Compound, Space group, Case, Theory, Cleavage energy [J/m2]
HgPH3, "P2_1/m, no. 11", "ultrathin sheet, 3-layer", rVV10, 0.3
tellurium trioxide, "C2/m, no. 12", "ultrathin sheet, 2-layer", PET-MAD-S 1.6+D3(BJ) (machine-learned potential), 0.2
chromium triiodide, "R-3, no. 148", "ultrathin sheet, 2-layer", r2SCAN+rVV10, 0.2
WMoS3Se, "Pmc2_1, no. 26", "ultrathin sheet, 1-layer-thick film", HSE06+D3, 0.4